Compound	Case	Theory	Remark	Result
amorphous In-Ga-Zn-O (In:Ga:Zn = 5:1:3)	In atom (bonded to 6 O; 3.04 Å from the defect) at an O vacancy holding two H (charge +2; as one H on metal and a hydroxyl; the missing O was bonded to 3 In and 1 Zn; nearest metals In at 2.1 Å, In at 2.1 Å, In at 2.6 Å, Zn at 2.7 Å and In at 3.6 Å)	LAK on r2SCAN geometries	such values missed their lab check, which had only other elements; a learned potential made the glass; includes a lasting rearrangement of the glass	quadrupole coupling C_Q of ¹¹⁵In -230 MHz
a-HfO₂ slab with 6.7 surface OH per nm²	reaction O-H* + Hf(NMe2)4 → O-Hf(NMe2)3* + HNMe2 (Hf(NMe2)4 = tetrakis(dimethylamido)hafnium) at a full inhibitor layer of ethanethiol (bound by EtSH + OH* → C2H5S* + H2O; 3.3 per nm²), less one molecule per cell,, surface cell area 1.19 nm²	optB88-vdW//r2SCAN+rVV10	not checked against measurements; one patch of a glass that a learned potential made	reaction energy (from the separated reactants to the adsorbed products) -2.04 eV
intrinsic stacking fault on (1 1 1) with displacement vector 1/6[1 1 -2] in fcc Al	-	RPBE	not checked against measurements	stacking fault energy 0.115 J/m²
O in place of one Si atom in the top plane of the Mo/Si-terminated tetragonal MoSi2(110) surface	O displaced from the lattice site after relaxation	r2SCAN+rVV10 on rescaled rev-vdW-DF2 geometries	the same calculation in rev-vdW-DF2 missed its lab check on pure metals	substitution energy (O taken from gaseous H2O minus H2, Si returned to solid Si) 0.03 eV; segregation energy (from the like site 4.5 Å deep, negative if this site is favored) -3.88 eV
pristine C54 TiSi₂(001)	surface Ti atom (bonded to 8 Si, and to N of the adsorbate; 0.1 Å above the adsorbate-free surface's top heavy atom) beside intact adsorbed SiMe2(NMe2)2, at a coverage of 0.64/nm²	PBEsol ΔSCF on r2SCAN+rVV10 geometries	its lab check passed, but had no case like this; the thin slab distorts; the surface is metastable, as it has a lower form	core-level Ti 2p3/2 binding-energy shift (relative to the substrate's own line) 0.69 eV
amorphous ternary oxide containing indium and gallium in a mole ratio of 1 to 2	In atom (neighbours O at 2.11, 2.12, 2.16, 2.22 and 2.29 Å; nearest metal In at 3.28 Å; 5.09 Å from the defect) at an O vacancy (charge +1; the missing O was bonded to 2 In and 1 Ga; nearest metals Ga at 1.9 Å, In at 2.7 Å, Ga at 3.0 Å, Ga at 3.2 Å and In at 3.2 Å)	HSE06 on r2SCAN geometries	a learned potential made the glass; it may ionize in a larger cell; this form is never the stable one in HSE06	net s spin on the atom (in its PAW sphere) 0.006 electrons; net p spin on the atom (in its PAW sphere) 0.001 electrons; net d spin on the atom (in its PAW sphere) 0.000 electrons
SH⁻ formation via the gas-phase ion-pair process La(SH) + e → SH⁻ + La⁺ + e	-	r2SCAN-D4//ωB97X-D3(BJ)	not checked against measurements; an atom's spin-orbit lowering may be too small	thermochemical threshold energy at 0 K 7.10 eV
gaseous SiCl3(NHtBu)⁻	doublet, anion of: (tert-butylamino)trichlorosilane	ωB97X-D3(BJ)	-	Hirshfeld charge on the Si atom 0.20 e; least positive Hirshfeld charge on one Cl atom -0.37 e; most positive Hirshfeld charge on one Cl atom -0.25 e; Hirshfeld charge on the tert-butylamido ligand -0.28 e; Hirshfeld spin population on the Si atom 0.54; lowest Hirshfeld spin population on one Cl atom 0.07